{"formula": "yttrium oxide (110) deposited on indium oxide (110)", "xc": "r²SCAN+rVV10", "interface separation energy [J m-2]": 3.05, "minimum interfacial distance [angstrom]": 2.18, "interface dipole [eV]": -1.65}
{"formula": "tantalum diantimonide (20-1) deposited on silicon carbide (110) [F-43m]", "xc": "r²SCAN+rVV10", "remark": "this method failed a lab check: work of separation", "interface separation energy [J m-2]": 1.80}
{"formula": "RbHgF3 (110) deposited on silicon carbide (110) [F-43m]", "xc": "r²SCAN+rVV10", "interface separation energy [J m-2]": 3.51, "minimum interfacial distance [angstrom]": 1.66, "interface dipole [eV]": -0.27}
{"formula": "PtSi on Si(111), with segregated Zn", "xc": "r2SCAN", "interface energy [J m-2]": 0.72}
{"formula": "ruthenium dioxide (100) deposited on cubic zirconia (111)", "xc": "r²SCAN+rVV10", "minimum interfacial distance [angstrom]": 1.90, "interface dipole [eV]": 0.09}
{"formula": "YSe on 6H-SiC(0001)", "xc": "r²SCAN with HSE06 band edges", "remark": "this method failed its lab check", "electron Schottky barrier [eV]": 1.10, "hole Schottky barrier [eV]": 1.81}
{"formula": "barium calcium tungstate (101) deposited on InGa3N4 (010) [wurtzite (11-20)]", "xc": "r²SCAN+rVV10", "interface separation energy [J m-2]": 1.39, "minimum interfacial distance [angstrom]": 1.93, "interface dipole [eV]": -2.74}
{"formula": "monolayer platinum disulfide/ruthenium dioxide (110)", "xc": "r²SCAN+rVV10 with HSE06 band edges", "remark": "this method failed a lab check: a barrier's change between two contacts, against spectra", "electron Schottky barrier [eV]": 1.316, "hole Schottky barrier [eV]": 1.335}